DFT (r2SCAN) gives an O atom (neighbours Ga at 1.84 Å (which has 4 O), Zn at 1.96 Å (4 O), In at 2.04 Å (4 O); 2.08 Å from the defect) at an O vacancy (charge +1; the missing O was bonded to 2 In and 1 Ga; nearest metals In at 2.0 Å, In at 2.2 Å, Ga at 2.8 Å, Zn at 3.8 Å and Zn at 4.0 Å) in amorphous InGaZnO4 of low density (5.53 g/cm³) (remark: a learned potential made the glass; this form is never the stable one in HSE06) a s-like net spin within the atom's PAW radius of 0.005 electrons and an atomic p spin population (PAW sphere) of 0.046 electrons.